Calculations on the tetragonal Ba2Cd (1 1 0) surface (I4/mmm) (t_film = 17.8 Å) with HISS yield a calculated band gap of 0.0 eV.
Calculations on tetragonal lutetium niobate (I41/amd) with DD-RSH-CAM yield a calculated band gap of 7.2 eV.
With LDA, we obtain for rhombohedral KLi2AsBr6 (R-3) a calculated band gap of 3.1 eV.
Calculations on the tetragonal Nb5Mo4 (1 1 0) surface (I4/mmm) (t_film = 6.8 Å) with HSE06 yield a calculated band gap of 0.0 eV.
With SOGGA, we obtain for hexagonal HfNi6Si6 (P6/mmm) a calculated band gap of 0.0 eV.
With HSE06, we obtain for the (010) surface of MgSc5N6 (C2/m) (14.2 Å film) a calculated band gap of 0.0 eV.
Calculations on the tetragonal TaRh2Al (1 1 0) surface (P4/mmm) (t_film = 4.1 Å) with HSE03 yield a calculated band gap of 0.0 eV.
Calculations on the trigonal NaLi2LaP2 (11-20) surface (P-3m1) (t_film = 4.3 Å) with HSE12 yield a calculated band gap of 2.1 eV.